{"formula": "tetragonal Ag1 Co4 Pd1", "sg": "P4/mmm, no. 123", "xc": "SCAN", "DOS near EF (about ±0.2 eV) [states/eV per atom]": 0.741, "spin polarisation of the electronic states near the Fermi level [%]": -63.98, "highest spin magnetic moment among all atomic sites [Bohr magnetons]": 1.956}
{"formula": "orthorhombic C1 Ge5 Si4", "sg": "Imm2, no. 44", "case": "P = 2.5 GPa", "xc": "BEEF-vdW", "DOS near EF (about ±0.2 eV) [states/eV per atom]": 0.048}
{"formula": "tetragonal La1 Ni1 Ru1 Si2", "sg": "P4/nmm, no. 129", "xc": "vdW-DF", "DOS near EF (about ±0.2 eV) [states/eV per atom]": 0.533}
{"formula": "orthorhombic Cu1 La3", "sg": "Imm2, no. 44", "xc": "r2SCAN meta-GGA", "DOS near EF (about ±0.2 eV) [states/eV per atom]": 1.068, "⟨vF⟩ [10⁵ m/s]": 2.760, "ΔE relative to Cmcm [meV/atom]": 41.39}